Q: What does r2SCAN give for In2O3 (Ia-3) with Se on 6.25% of the In sites (1.9×10²¹ cm⁻³) (periodic array of neutral dopants, site beside 6 O, at the undoped r2SCAN lattice, site symmetry 1, no spin-orbit coupling) (remark: not checked against measurements; another form is close in energy, and other methods may prefer it)?
A: The calculated Ē_IB − E_VBM of the lowest in-gap impurity band is 0.08 eV, the calculated bottom of the lowest impurity band in the gap, above the valence band edge is 0.03 eV, the calculated upper band edge of the lowest dopant band within the bandgap, referenced to the VBM is 0.14 eV, the fractional occupation of the lowest impurity band within the gap is 100 %, the PDOS weight on Se of the lowest in-gap impurity state is 0.0 % and the share of the lowest impurity band in the gap residing on Se's neighboring atoms is 32 %.

Task: estimate the LAK on r2SCAN geometries result for O-site-doped In2O3 (Ia-3) with [Se]/([Se] + [O]) = 1.04% (4.8×10²⁰ cm⁻³) (periodic neutral impurities, r2SCAN lattice of the undoped host, spin-orbit coupling neglected) (remark: not checked against measurements).
Answer: calculated Ē_IB − E_VBM of the lowest in-gap impurity band 0.30 eV, calculated bottom of the lowest impurity band in the gap, above the valence band edge 0.18 eV, calculated upper band edge of the lowest dopant band within the bandgap, referenced to the VBM 0.43 eV, fractional occupation of the lowest impurity band within the gap 100 %, PDOS weight on Se of the lowest in-gap impurity state 24 % and share of the lowest impurity band in the gap residing on Se's neighboring atoms 8 %